Calculated properties

HfO2:Nd (Pca2₁, 12.5% cation-site substitution, 3.12% of O sites vacant for charge balance), fully relaxed, one Hf28Nd4O62 special quasirandom structure (SQS), single-domain, x_1 along the long axis and x_3 along P, with P referenced to fluorite by GGA-PBEsol (remark: not checked against measurements; the polar phase is strongly distorted) → e33 -0.28 C/m2, e31 -0.08 C/m2, e32 -0.49 C/m2, e15 0.25 C/m2, e24 0.72 C/m2
surface reaction CH3CH2CH* → CH3CH2C* + H* on the Al-terminated γ-TiAl(110) surface by rev-vdW-DF2 → r(C···H) of the scissile bond in the transition structure 1.62 Å, abs(ν_imag) at the TS, rigid slab 932 1/cm, net Bader charge of the adsorbate at the transition state -1.98 e, ΔE_ZPE‡ for the forward reaction -0.15 eV
amorphous mixed oxide of indium, gallium and zinc in the atomic proportions 1:3:2, Ga atom (bonded to 5 O; 2.57 Å from the defect) at interstitial H (charge -1; as H on metal; nearest metals Zn at 1.9 Å, In at 1.9 Å, Ga at 2.6 Å, In at 2.8 Å and Zn at 2.8 Å) by r²SCAN (remark: not checked against measurements; a learned potential made the glass; usually not the lowest form at this charge; includes a lasting rearrangement of the glass; without the cell's charged background, about 0.2 eV higher per unit of positive charge; with the core hole its sign may differ) → Ga 1s XPS binding energy shift (initial-state approximation) referenced to the mean of all Ga sites in the defect-free film -0.01 eV, initial-state Ga 1s core-level binding energy shift relative to the same atom in the defect-free structure 0.07 eV
amorphous In-Ga-Zn oxide (In:Ga:Zn = 3:1:2), O atom (bonded to 2 In and 1 Ga; 3.08 Å from the defect) at an O vacancy (charge +2; the missing O was bonded to 4 In; nearest metals In at 2.0 Å, In at 2.3 Å, In at 2.4 Å, In at 2.4 Å and Ga at 3.3 Å) by HSE06 on r²SCAN geometries (remark: such values missed their lab check; a learned potential made the glass; includes a lasting rearrangement of the glass) → ¹⁷O C_Q 4.93 MHz
diamond-cubic germanium (Fd-3m, cubic), substitutional N impurity (NGe), at the measured lattice, charge +1, Td symmetry, atom: the defect's N, with 4 Ge as neighbours by r²SCAN → on-site IFC along the stiffest principal axis (rest of the lattice fixed) 7.13 eV/Å², second-largest eigenvalue of the single-atom Hessian (all other atoms frozen) 7.10 eV/Å², on-site force constant along the softest direction (all other atoms fixed) 7.07 eV/Å²
bare RuAl(110), surface Ru atom (bonded to 6 Al and 4 Ru, and to C and Ru of the adsorbate; 0.1 Å above the adsorbate-free surface's top heavy atom) beside reacted RuCp2 (split into C10H9Ru (on Al and Ru) and H (on Ru)), coverage 1.00 per nm² by RPBE ΔSCF on r²SCAN+rVV10 geometries (remark: its lab check passed, but had no case like this; its calibration, in a metal, may not carry over; other products may be lower) → ruthenium 3d5/2 electron binding energy below the Fermi level after calibration against a single experimental peak 278.83 eV
Si–O bond-breaking reaction of the SiO2 model cluster Si(OH)F2-OSiH3 with HF and HCl in water, explicit solvation by 3 extra waters, 1 molar etchant in preassociated form, associative channel by ωB97M-V/C-PCM//B3LYP-D4 (remark: this method missed its lab check) → reactant-complex free energy at 25 °C, referenced to the free reactants 23.6 kJ/mol, free energy of TS1 (Si–F formation with H transfer) relative to the isolated reactants at 25 °C 53.2 kJ/mol, free energy of the adduct intermediate relative to the isolated reactants at 25 °C 40.2 kJ/mol, free energy of the second transition state (Si–O bond breaking and hydrogen transfer) with respect to the isolated reactants at 25 °C 44.0 kJ/mol, ΔG of the product complex vs. separated reactants (25 °C) 17.5 kJ/mol
amorphous InGaZnO4 of low density (4.75 g/cm³), H atom (of a hydroxyl; nearest O at 0.975 and 2.32 Å; its O has Zn at 2.08 Å (which has 4 O), In at 2.20 Å (5 O), In at 2.21 Å (6 O)) at interstitial H (charge -1; as a hydroxyl; nearest metals In at 2.5 Å, Zn at 2.5 Å, In at 2.8 Å, Ga at 2.9 Å and In at 3.0 Å) by LAK on r²SCAN geometries (remark: such values missed their lab check, which had only other elements; a learned potential made the glass; metals trap two of the electrons, and in HSE06 such forms are almost never as stable as charge +1) → NQCC C_Q for ²H 0.270 MHz, EFG asymmetry parameter η 0.04
monoclinic zirconium(IV) oxide (P21/c, monoclinic), C interstitial defect (C_i), C1-symmetric defect with net charge +2 by RPBE at r²SCAN's lattice → average distance between the defect C atom and 2 neighboring O atoms 1.327 Å
Ir/N/Ir sandwich with fcc (001) leads and an N coverage of 6.8 atoms/nm², stack given from the bottom upwards, close-packed rows aligned by GGA-PBEsol (remark: the same calculation in r2SCAN missed its lab check; an idealized interface) → W_sep at the weakest cut 3.85 J/m2
cubic RuSi (ruthenium monosilicide) (Pm-3m, cubic), under [111] uniaxial tensile stress by RPBE (remark: the same calculation in r2SCAN missed its lab check; in r2SCAN an instability sets in before the peak) → theoretical tensile strength, taken at the first true-stress peak 18.5 GPa
shorted thin-film capacitor of wurtzite-structured AlN(0001) with Ni-terminated NiSi2(001) as top and bottom electrodes, 8-cation-layer film, CaF2-type NiSi2 strained to the film lattice, abrupt monodomain model by PBEsol on r²SCAN+rVV10 geometries (remark: the same calculation in HSE06 missed its lab check; an electrode reconstructed) → Schottky barrier for electrons Φ_Bn (P away from the contact) 2.44 eV, n-type Schottky barrier with polarisation pointing towards the interface 1.76 eV, E_F − E_V at the interface that the polarisation points away from 1.75 eV, hole injection barrier at the electrode to which the polarization points 2.43 eV
amorphous HfO2 between W(110) electrodes with 6.2 more O per nm², model's 7 W atoms bonded to seven W and two O in the electrode in a stack by PBEsol on r²SCAN geometries (remark: atoms' shifts narrowly missed their lab check; one small model of the interface; the stack has a lower, rebuilt form) → mean initial-state W 4f binding energy shift relative to the electrode-interior average 0.42 eV, lowest W 4f binding energy shift in the initial-state approximation, relative to the average binding energy in the electrode interior 0.27 eV, maximum initial-state contribution to the W 4f binding-energy shift, measured from the mean line inside the electrode 0.68 eV
gas-phase dissociative ionization e⁻ + Al(allyl)3 → Al(allyl)2 + allyl⁺ + 2 e⁻ by B2GP-PLYP-D3(BJ)//ωB97X-D3(BJ) (remark: not checked against measurements) → thermodynamic energy threshold E_thr at 0 K 10.72 eV
isolated neutral He–Sr diatomic system, lab energies for Sr on stationary He, classical scattering off the repulsive wall of the lowest electronic state found by scalar-relativistic r²SCAN (remark: not checked against measurements) → nuclear stopping cross section at 2289 eV 326 eV Å², nuclear stopping cross section at 6867 eV 465 eV Å², nuclear stopping cross section at 22891 eV 571 eV Å², nuclear stopping cross section at 68672 eV 589 eV Å²
diamond cubic Si (Fd-3m), H migration by the interstitial mechanism, path: the lowest for long-range travel, charge +1 by HSE (remark: the same calculation in r2SCAN missed its lab check) → lowest principal component of the activation elastic dipole tensor, transition state minus the orientation average of the ground state (positive if the crystal expands) -4.1 eV, middle eigenvalue of ΔP = P_saddle − ⟨P_ground state⟩, with ⟨ ⟩ the average over orientations (positive for lattice expansion) -3.6 eV, largest eigenvalue of ΔP_ij = P_ij(saddle) − ⟨P_ij(ground state)⟩ averaged over orientations (positive for lattice expansion) -1.9 eV
CH2 on 2×1-reconstructed Si0.5Ge0.5(100) with both atoms of each dimer capped by one H, coverage 0.82 per nm², reacted: CH3 (with H from the surface, on Si) by RPBE-D3//r²SCAN+rVV10 (remark: not checked against measurements; one random arrangement of the alloy; other products may be lower) → reaction energy for chemisorption from the gas, with reaction at the surface (negative = exothermic) -4.78 eV
isolated neutral Cr–Nb diatomic system, screened-to-unscreened ratio of the internuclear potential, for the lowest state found by scalar-relativistic r²SCAN (remark: not checked against measurements) → Coulomb screening function at an internuclear distance of 0.25 Å 0.178, Coulomb screening function at an internuclear distance of 0.3 Å 0.142, Coulomb screening function at an internuclear distance of 0.35 Å 0.110, Coulomb screening function at an internuclear distance of 0.4 Å 0.0875, Coulomb screening function at an internuclear distance of 0.45 Å 0.0707, Coulomb screening function at an internuclear distance of 0.5 Å 0.0576
gas-phase ion-pair formation e⁻ + AsEt3 → AsEt2⁻ + C2H5⁺ + e⁻ by r²SCAN-D4//ωB97X-D3(BJ) (remark: not checked against measurements) → thermodynamic energy threshold E_thr at 0 K 9.92 eV
initially clean Mo(100) after adsorption of 2.5 Cl atoms per nm², removal of one surface atom as Mo(g), 0.79 nm² slab cell by r²SCAN+rVV10 (remark: not checked against measurements; an upper bound; r2SCAN+rVV10's magnetism here may be an artefact) → ΔE_removal at the most favorable site found, with any ligands drawn from the surface 6.43 eV
Σ21 (541)[-111] symmetric tilt grain boundary in bcc Nb by RPBE (remark: the same calculation in r2SCAN missed its lab check; may depend on the cell's size) → grain boundary energy 0.894 J/m2
amorphous indium gallium zinc oxide (In:Ga:Zn = 1:4:1 in atomic ratio) with interstitial oxygen, at a site where it rests at charge 0 as a peroxide ion, with O bonded to Ga at 1.92 Å, Ga at 1.95 Å, and O bonded to Zn at 2.07 Å, In at 2.25 Å, Fermi level at the conduction band minimum, against ½O2 by r²SCAN (remark: a learned potential made the glass; not checked against measurements, and a related check on crystals missed; one site in one model) → energy of formation for charge state 0 0.49 eV, energy of formation for charge state -2 -1.88 eV
methylated amorphous SiO2 (a model of SiOCH), with 2.8 Si-CH3 and 1.4 OH per nm², reaction OH* + AcOH → OAc* + H2O (AcOH = acetic acid), 1.45 nm² cell, gas at 10 Pa by transition-state theory on HSE06-D3(BJ)//r²SCAN+rVV10 (remark: r2SCAN+rVV10 missed its lab check on sticking probabilities; a lower, reacted state exists; one patch of a glass that a learned potential made; the slab may have a lower form) → log10 of the net rate per site in s⁻¹ at 150 °C, ignoring competing reactions -1.7, log10 of the net rate per site in s⁻¹ at 250 °C, ignoring competing reactions -1.6, log10 of the net rate per site in s⁻¹ at 350 °C, ignoring competing reactions -1.5, log10 of the net rate per site in s⁻¹ at 450 °C, ignoring competing reactions -1.5
H-covered 4H-SiC(000-1) with bilayer steps, apart from the reacting sites, reaction C3H8(g) → CH(CH3)2* + H* (dissociative adsorption; CH(CH3)2 goes to the Si atom and H to the C atom) at an atom of a step's edge and a top atom bonded to it (bare Si and bare C), in-plane supercell area 2.62 nm² by r²SCAN+rVV10 (remark: this method missed its lab check on barriers) → transition-state energy relative to the adsorbed state 1.54 eV, apparent activation energy (TS relative to the separated reactants) 1.16 eV, reverse barrier 3.40 eV, overall kinetic barrier (largest cumulative energy climb between any state and a later one) 1.54 eV